Simulation summary

| Compound | Symmetry | Theory | Result |
|---|---|---|---|
| monoclinic YNi$_{2}$PaO$_{6}$ | #14 | r2SCAN+U | Neel temperature 19 K; mean field temperature 32 K; Curie Weiss temperature 23 K; magnon bandwidth 15 meV; fastest magnon speed 1.2 km/s; slowest magnon speed 0.67 km/s |
| tetragonal Mg$_{14}$NiMnO$_{16}$ | #123 | r2SCAN | Neel temperature 67 K; mean field temperature 239 K; Curie Weiss temperature -171 K; magnon bandwidth 69 meV; fastest magnon speed 16 km/s; slowest magnon speed 4.0 km/s |
| Zn2VWO6 | P21/c | r2SCAN+U | Neel temperature 116 K; mean field temperature 169 K; Curie Weiss temperature 51 K; magnon bandwidth 117 meV; fastest magnon speed 11 km/s |
| monoclinic RbCrUO$_{6}$ | #14 | r2SCAN+U | Neel temperature 9.1 K; mean field temperature 53 K; Curie Weiss temperature 39 K |